{"compound": "Cu₂SiSe₃", "space_group": "Cm, #8", "system": "ordered Cm structure with 56% unlike-atom pairs", "method": "PET-OMAD-S (machine-learned potential)", "energy relative to the Imm2 order [meV/atom]": 0.000}
{"compound": "ZnCuAgSiSe₄", "space_group": "I4̄, #82", "method": "GGA-PBEsol", "formation energy [eV per atom]": -0.34}
{"compound": "RbPbBi", "space_group": "P63mc", "method": "HSE06 hybrid DFT", "density [g/cm³]": 6.461, "mean distance to the nearest neighbour [Å]": 3.287, "lattice constant a [Å]": 4.689, "lattice constant c [Å]": 13.54, "mean distance from the Bi site to its 3 nearest neighbours [Å]": 3.079}
{"compound": "C₁₀H₆As₄O₄", "space_group": "Fmmm, #69", "system": "(001)-plane biaxial strain: +2.4%", "method": "r2SCAN+D3(BJ)", "volume [Å³ per atom]": 15.2}
{"compound": "CdZnCs₄Sb₂H₂", "space_group": "Pm, #6", "system": "-0.5% uniaxial deformation along [001]", "method": "r2SCAN meta-GGA", "remark": "doubtful", "hole mass (harmonic mean over directions) [m_e]": 0.412}
{"compound": "VCs₃O₂S₂", "space_group": "Imm2, #44", "method": "vdW-DF3-opt1", "hole mass (harmonic mean over directions) [m_e]": 4.040}
{"compound": "yttrium hexaboride", "space_group": "Pm3̄m, #221", "method": "SevenNet-l3i5 (machine-learned potential)", "shear modulus (Hill average) [GPa]": 48.30, "Young's modulus (Hill average) [GPa]": 132.7, "elastic constant C11 [GPa]": 369.2, "elastic constant C12 [GPa]": 77.32, "elastic constant C44 [GPa]": 17.96, "Poisson's ratio (Hill average)": 0.373, "lab value": "Young's modulus = 383 GPa"}
{"compound": "PuIn3", "space_group": "Pm-3m", "method": "r2SCAN meta-GGA", "remark": "not the ground state", "density of states within about 0.2 eV of the Fermi level [states/eV per atom]": 1.230, "mean Fermi velocity [10⁵ m/s]": 3.161, "spin polarisation near the Fermi level [%]": 57.98, "largest spin moment on one atom [μB]": 5.226}
{"compound": "TiMnAgS₄", "space_group": "Imma, #74", "method": "HSE06 hybrid DFT", "largest spin moment on one atom [μB]": 3.985}
{"compound": "PtGaV₆", "space_group": "Pm3̄, #200", "method": "GGA-PBEsol", "formation energy [eV per atom]": -0.35}
{"compound": "CrP₂Se₆", "space_group": "R3, #146", "system": "(0001)-plane biaxial strain: -1.5%", "method": "r2SCAN+rVV10", "lattice constant a [Å]": 6.065, "lattice constant c [Å]": 20.09, "density [g/cm³]": 4.574, "mean distance to the nearest neighbour [Å]": 2.228, "shortest distance from P to its first shell of neighbours [Å]": 2.188, "longest distance from P to its first shell of neighbours [Å]": 2.195}
{"compound": "In3GaAl3P7", "space_group": "R3m", "method": "r2SCAN meta-GGA", "remark": "doubtful", "mean electron effective mass [electron masses]": 0.17}
{"compound": "Bi₂FeNb₆", "space_group": "P6̄2m, #189", "system": "(112̄0)-plane biaxial strain: -3%", "method": "r2SCAN meta-GGA", "remark": "doubtful: the cells may differ in a second way, such as a distortion that only some of them made, so their differences needn't come from the stated change", "shortest distance from Nb to its first shell of neighbours [Å]": 2.423}
{"compound": "GaInCu₂Se₄", "space_group": "I4̄, #82", "method": "GGA-PBEsol", "elastic constant C33 [GPa]": 31.54, "elastic constant C44 [GPa]": 5.30, "Poisson's ratio (Hill average)": 0.314, "longitudinal speed of sound in a polycrystal [km/s]": 2.688, "transverse speed of sound in a polycrystal [km/s]": 1.401, "elastic Debye temperature [K]": 161.4}
{"compound": "wolframite-type magnesium wolframate", "system": "-1.5% [010] uniaxial strain, lateral dimensions fixed", "method": "SCAN", "mean electron effective mass [electron masses]": 2.44}
{"compound": "Al₂Cu₄Ni", "space_group": "R3̄m, #166", "method": "WC", "density of states within about 0.2 eV of the Fermi level [states/eV per atom]": 0.369}